{"compound": "(010) Hf2NbWC4 surface", "space_group": "#12", "system": "4.7 Å thick film", "method": "r2SCAN", "surface energy [J m-2]": 3.41}
{"compound": "Sr2Pd4InAs3", "space_group": "C222", "system": "Co substituting for Pd (site 1 of 3), 1 in 12", "method": "r2SCAN", "ΔE_sub [eV]": 0.66}
{"compound": "(100) Ga3Al2As2Sb3 surface", "space_group": "#119", "system": "4.2 Å thick film", "method": "HSE06", "average nearest-neighbor distance [angstrom]": 2.496, "minimum atomic pair distance r_min [angstrom]": 2.385}
{"compound": "MnV2ZrO6", "space_group": "#146", "system": "neutral H_{i}, 40 atoms per supercell", "method": "r²SCAN+rVV10", "total magnetic moment per cell [μB]": 3, "largest local spin magnetic moment μ_spin [μB]": 4.247}
{"compound": "(100) Y3Pt surface", "space_group": "#62", "system": "3.5 Å thick film", "method": "r2SCAN", "average nearest-neighbor distance [angstrom]": 2.845, "slab thickness between the outermost nuclei [angstrom]": 3.069, "minimum atomic pair distance r_min [angstrom]": 2.810}
{"compound": "calcium ruthenium trioxide", "system": "(001) thin film, ~8 Å thick", "method": "HSE06", "remark": "doubtful", "E_vac − E_F [eV]": 4.40}
{"compound": "Fe3CoB4", "space_group": "Cm", "method": "PET-OMat-S (machine-learned potential)", "mean atomic volume [Å^3/atom]": 7.9}
{"compound": "K3TaNb2O9", "space_group": "#6", "system": "N_{O} (site 3 of 9), 1 of 18 replaced", "method": "TASK", "total magnetic moment per cell [μB]": 1.006, "largest local spin magnetic moment μ_spin [μB]": 0.608}
{"compound": "Au2In", "space_group": "#36", "method": "PBEsol", "mean atomic volume [Å^3/atom]": 19.1}
{"compound": "Cu2MoSe4", "system": "V substituting for Mo in a sheet, 1 in 4", "method": "r2SCAN", "unit-cell parameter a [angstrom]": 5.535, "thickness between the outermost atoms [angstrom]": 2.809, "⟨d_NN⟩ (dopant site, 4-fold coordination) [angstrom]": 2.304, "change in the in-plane area per atom [%]": -0.342}
{"compound": "Ba2Au3Sn4Bi", "space_group": "#115", "system": "neutral Ba_{i}, 30 atoms per supercell", "method": "PBEsol", "density of states within about 0.4 eV of the Fermi energy [states/eV per atom]": 0.400}
{"compound": "dinickel orthosilicate spinel", "system": "C_{Si}, 1 of 4 replaced", "method": "PBEsol+DMFT", "maximum PM-phase persistent d-shell moment [μB]": 1.875, "highest instantaneous on-site magnetic moment of the d electrons [μB]": 1.909}
{"compound": "TiWRh3Co3", "space_group": "#115", "system": "neutral W_{Rh} (next to 4 Co, 4 Rh and 4 Ti), 32 atoms per supercell", "method": "HISS", "density of states within about 0.4 eV of the Fermi energy [states/eV per atom]": 0.314}
{"compound": "AlB2P2Sb", "space_group": "P3m1", "method": "r2SCAN", "G_VRH [GPa]": 80.34, "Young's modulus (Voigt–Reuss–Hill average) [GPa]": 193.1, "Poisson's ratio ν_H in the Hill approximation": 0.202, "aggregate compressional wave velocity V_P [km/s]": 7.500, "transverse elastic wave velocity in the polycrystal [km/s]": 4.584, "θ_D from the mean sound velocity [K]": 588.2}
{"compound": "(10-10) Mg3RhPt2 surface", "space_group": "#164", "system": "3.8 Å thick film", "method": "optB88-vdW", "E_vac − E_F [eV]": 3.71}
{"compound": "Rb2VCl5Br", "space_group": "I4mm", "system": "neutral Br vacancy, 36-atom cell", "method": "PBEsol", "density of states within about 0.4 eV of the Fermi energy [states/eV per atom]": 0.448, "spin polarization near the Fermi level [%]": 99.57, "total magnetic moment per cell [μB]": 5, "largest local spin magnetic moment μ_spin [μB]": 1.197}
{"compound": "Ba4MgCuGe4O14", "space_group": "P-4", "method": "PBEsol", "mean atomic volume [Å^3/atom]": 16.1}
{"compound": "LaAu3In4", "space_group": "#123", "system": "neutral V_{In}, 32 atoms per supercell", "method": "r²SCAN+D3(BJ)-ATM", "density of states within about 0.4 eV of the Fermi energy [states/eV per atom]": 0.441}
{"compound": "NdRu2Ge2", "space_group": "#139", "method": "HSE06", "density of states within about 0.2 eV of the Fermi energy [states/eV per atom]": 0.343}
{"compound": "BaSrNiF6", "space_group": "#156", "method": "PBEsol", "net spin moment [μB per atom]": 0.22}
{"compound": "TaNbMoAl9", "space_group": "#42", "system": "Fe_{Al} (next to 8 Al, 2 Nb and 2 Ta), 1 of 27 replaced", "method": "r2SCAN", "unit-cell parameter a [angstrom]": 5.377, "unit-cell parameter b [angstrom]": 8.494, "lattice parameter c [angstrom]": 16.12, "⟨d_NN⟩ (dopant site, 12-fold coordination) [angstrom]": 2.758, "relative change in volume per atom [%]": -0.510}
{"compound": "HfSnPt2Se8", "space_group": "#10", "system": "vanadium incorporated on the Hf sublattice, 1 of 4 replaced", "method": "r²SCAN+D3(BJ)", "unit-cell parameter a [angstrom]": 6.418, "unit-cell parameter b [angstrom]": 3.755, "lattice parameter c [angstrom]": 11.54, "⟨d_NN⟩ (dopant site, 6-fold coordination) [angstrom]": 2.573, "relative change in volume per atom [%]": -2.254}
{"compound": "TaV3Pt8Ni4", "space_group": "#23", "method": "r²SCAN+rVV10", "remark": "doubtful: it includes the strain energy of another functional's geometry", "E_mix (ref. TaPt2Ni and VPt2Ni, both I-4m2) [meV per atom]": -0.539}
{"compound": "nickelous chloride", "space_group": "#186", "system": "atomically thin sheet, 2 layers thick", "method": "MS2", "electron affinity (EA) [eV]": 4.78}
{"compound": "(001) Ta5Mo2 surface", "space_group": "#12", "system": "21.5 Å thick film", "method": "TASK", "E_vac − E_F [eV]": 3.28}
{"compound": "(10-11) Co2NiCu2 surface", "space_group": "#166", "system": "6.4 Å thick film", "method": "PBEsol", "net spin moment [μB per atom]": 0.83}
{"compound": "BaAg2SiSTe3", "space_group": "#1", "system": "neutral S_{Si}, 32 atoms per supercell", "method": "LDA", "calculated E_gap (HOMO-LUMO) [eV]": 0.235}
{"compound": "Co3PtNi2", "space_group": "C2/m", "system": "(110) surface, 9.7 Å film", "method": "N12", "E_vac − E_F [eV]": 4.29}
{"compound": "(001) VCoSi surface", "space_group": "#62", "system": "6.8 Å thick film", "method": "r2SCAN", "average nearest-neighbor distance [angstrom]": 2.313, "slab thickness between the outermost nuclei [angstrom]": 5.359, "minimum atomic pair distance r_min [angstrom]": 2.234}
{"compound": "MnNi5", "space_group": "#65", "method": "MACE-MPA-0 (machine-learned potential)", "mean atomic volume [Å^3/atom]": 11.3}
{"compound": "Sr2IrN2", "space_group": "#139", "method": "PBEsol", "remark": "without LO-TO splitting", "highest Γ-point phonon frequency [1/cm]": 836}
{"compound": "In2GaAlAs4", "space_group": "#156", "system": "Ge_{In} (site 1 of 2), 1 of 8 replaced", "method": "HSE06", "ΔE_sub [eV]": 1.31}